First-principles data

Compound, Case, Method, Result
first-order saddle point of the gas-phase ligand-exchange reaction IrCl(CO)3 + SiH3N(CH3)2 -> Ir(N(CH3)2)(CO)3 + SiH3Cl, on the singlet potential energy surface, ωB97X-D3(BJ), Si-Cl distance (forming bond) 2.07 Å; Si-Cl Mayer bond order (forming bond) 1.05
reaction of SiCl2(CH3)2 with HCl to form SiCl3CH3 and CH4 in the gas phase, -, ωB97X-D3(BJ), Si-Cl distance (new bond in the first product) 2.04 Å; Si-Cl Mayer bond order (new bond in the first product) 1.21; Hirshfeld charge on the Si in the first product 0.36 e; H-C distance (new bond in the second product) 1.10 Å; H-C Mayer bond order (new bond in the second product) 1.00
first-order saddle point on the gas-phase protolysis pathway from SiHCl3 + HBr to SiHBrCl2 + HCl, on the singlet potential energy surface, ωB97X-D3(BJ), Si-Cl distance (breaking bond) 2.35 Å; Si-Cl Mayer bond order (breaking bond) 0.66; H-Br distance (breaking bond) 1.89 Å; H-Br Mayer bond order (breaking bond) 0.28; Si-Br distance (forming bond) 2.52 Å; Si-Br Mayer bond order (forming bond) 0.72